Simulation summary

amorphous SiO2 surface model (OH coverage = 4.1 nm⁻²), band of the Si-O stretch of OH bonded to Si (the lower in wavenumber of 2 such; one mode per cell) at the reacting site after the step O-H* + O-MoOCl3* → (O)2MoOCl2* + HCl (earlier: MoOCl4 binds at O-H and loses Cl as HCl), A_cell = 1.5 nm² | r2SCAN+rVV10 (remark: one small patch, and a learned potential made the glass; the product may have lower forms) | d_avg of the bonds involved in the stretching mode: 1.628 Å | Cartesian harmonic force constant k coupling the two atoms along their bond: 25.9 eV/Å²
clean Si(001)-(2×1) surface, band of the symmetric Si-Cl stretch of Cl bonded to Si (mixed with the Si-Si stretch of Si bonded to three Cl and Si; the higher in wavenumber of 2 such; one mode per cell) at the reacting site after the step SiHCl3(g) → SiCl3* + H* (at the two atoms of one dimer (bare Si and bare Si)), A_cell = 2.4 nm² | rev-vdW-DF2 (remark: the product may have lower forms) | d_avg of the bonds involved in the stretching mode: 2.076 Å